Calculated properties

Formula  System  Functional  Remark  Result
amorphous SiO2 with 4.1 F per nm²  full inhibitor layer of aniline (bound by aniline + F* → C6H6N* + HF), 1.45 nm² cell, 3.4 molecules per nm²  r²SCAN+rVV10  one edge is a state of the slab's back; one patch of a glass that a learned potential made; the full layer is unfavourable at 200 °C and 100 Pa; the slab has a lower form; this layer may not form  vacuum-aligned highest occupied level of the slab -5.19 eV; vacuum-referenced conduction band minimum (CBM) of the slab -1.47 eV
(2×1)-reconstructed Si(100) surface with each dimer atom capped by a single Cl  etch step (*Si)2(*SiCl)Si• + HCl(g) → (*Si)2(*SiCl)SiCl + H(g) (the dangling bond taking Cl from HCl), in-plane cell area of 1.18 nm²  r²SCAN+rVV10  its k-points omit Γ, so the gap may be too wide  highest occupied level of the slab relative to the vacuum level before reaction -6.04 eV; LUMO level of the slab before the etch step (E_vac = 0) -4.92 eV; highest occupied energy level of the slab relative to vacuum after the reaction step and removal of any gaseous product -6.21 eV; bottom of the slab's unoccupied states relative to vacuum at the end of the step, with any evolved gas removed -4.70 eV
amorphous Si3N4 with 4.3 NH2 and 4.3 NH per nm²  inhibitor layer of 2,2,6,6-tetramethyl-3,5-heptanedione (enol) (bound by Hthd + NH2* → C11H19O2* + NH3), 1.16 nm² cell, 0.9 molecules per nm²  r²SCAN+rVV10  one patch of a glass that a learned potential made; the slab has a lower form; this layer may not form  vacuum-aligned highest occupied level of the slab -4.49 eV; vacuum-referenced conduction band minimum (CBM) of the slab -1.83 eV